Calculated properties

| compound | symmetry | system | method | remark | result |
|---|---|---|---|---|---|
| hydroxylated α-phase Al2O3(0001) at 15.3 bridging OH per nm² | - | reaction O-H* + O-Ta(OH)4* → (O)2Ta(OH)3* + H2O (condensation; following O-H* + TaCl5 → O-TaCl4* + HCl and then O-TaCl4* + H2O → O-TaCl3(OH)* + HCl and then O-TaCl3(OH)* + H2O → O-TaCl2(OH)2* + HCl and then O-TaCl2(OH)2* + H2O → O-TaCl(OH)3* + HCl and then O-TaCl(OH)3* + H2O → O-Ta(OH)4* + HCl; the grafted Ta is bonded to one O and two OH of the surface), in-plane supercell area of 1.37 nm² | RPBE//r2SCAN+rVV10 | not checked against measurements | energy of reaction including desorption of the gaseous product 0.07 eV; reaction energy to separated products at the most favourable site found -0.01 eV; energy change to the adsorbed products, before desorption 0.43 eV; energy change on desorption of the product molecule (adsorbed → gas) -0.36 eV |
| gas-phase dissociative electron attachment e⁻ + BBr3(NHMe2) → BBr2(NHMe2) + Br⁻ | - | - | r2SCAN-D4//ωB97X-D3(BJ) | not checked against measurements | reaction threshold energy from thermochemistry at 0 K 0.63 eV |
| Ru2Al3 | I4/mmm, no. 139 | free-standing [110] nanowire (d = 0.63 nm), wire stoichiometry Al6Ru4, 10 atoms in the 1D unit cell | r²SCAN | - | fraction of bulk bonds broken in the ideal cut (bond cutoff 3.18 Å) 43 %; proportion of under-coordinated atoms in the unrelaxed, as-cut geometry 100 % |
| gaseous InH2(NH2) | - | name: amidodihydridoindium | G0W0@ωB97X-D3(BJ)//ωB97X-D3(BJ) | not checked against measurements | BE of occupied level 8 (levels counted from the highest, degeneracies grouped) 26.1 eV |
| (110)-oriented SrTiO3/SrZrO3 perovskite superlattice | - | layer thicknesses of 3 and 1 cation planes, stress-free P21 structure | r2SCAN+rVV10 | not checked against measurements | max. O displacement from ideal site 0.43 Å |
| amorphous WO3 network | - | reaction W-O + H2O → W-OH + H-O of one molecule with one W-O bond, one 2.06 Å bond screened for a low transition-state energy, first shell of attacked W: 6 O, of leaving O: 2 W at 105° from the bond, before the molecule is introduced | r2SCAN+rVV10 | a learned potential made the glass; its cells are open ones, with large voids | Bader atomic charge Q of the attacked tungsten centre 3.00 e; Bader charge on the leaving O atom -1.02 e |
| Nb on Mo's site beside P on S's site in free-standing monolayer 2H-MoS2 | - | - | rev-vdW-DF2 | not checked against measurements | association energy (neutral pair from neutral constituents, positive if bound) 0.03 eV |
| I-substituted H:Si(100)-(2×1) (3.4 I/nm² replacing H, originally one H per dimer atom) | - | recoil ejection of SiI from the surface, SiI recoiling as a unit along the outward normal, bound to the surface by 3 Si–Si bonds, its Si initially 2.27 Å below the uppermost atom, 1.18 nm² supercell at 0 K | r2SCAN molecular dynamics | this method missed its lab check on differences between elements' cohesive energies; a weaker kick already tears the group apart; the threshold for a recoil of one of its atoms alone could be quite different | threshold recoil energy (at which the Si leaves as Si) 30.4 eV |